compound, space group, theory, cell volume per atom [Å3/atom]
ScCaSb2, I4/mmm, PET-OMAD-S (machine-learned potential), 26.9